First-principles data

r²SCAN-D4/SMD//B3LYP-D4 with 12 explicit outer waters predicts that the reaction of aqueous Ni(NO3)2(H2O)4 with NO3⁻ to form Ni(NO3)3(H2O)3⁻ and H2O (ligand, in any protonation state: nitrate) (remark: the same calculation in ωB97M-V/SMD missed its lab check; the method's mean absolute error on like measurements is 1.9 log units) has a log10 of the binding constant at 25 °C of -1.0.
r2SCAN meta-GGA gives H_i near the m-HfO2(001)/a-SiO2 interface (4.4 Å into the amorphous SiO2 from interface 2, bonded to 1 O at charge +1, bonded to 1 Si at charge -1) (remark: one site in one model; its depth differs with its charge; the same calculation in HSE06 missed its lab check) an effective correlation energy U (charge 0) of -1.96 eV.